With HISS, we obtain for N_i (q = 0) in C2 Ga2 Mn1 Mo3 (No. 156) (32-atom cell) an electronic density of states near the Fermi level (within about 0.4 eV) of 0.324 states/eV per atom, a spin polarization near the Fermi level of 2.12 %, a total magnetic moment per cell of 10.75 μ_B and a maximum spin magnetic moment on a single atom of 3.650 μ_B.
Calculations on Co_Cu (site 1 of 2) in Bi1 Cu3 S4 (No. 121) (8.33% Co) with r²SCAN yield an electronic density of states near the Fermi level (within about 0.4 eV) of 0.548 states/eV per atom.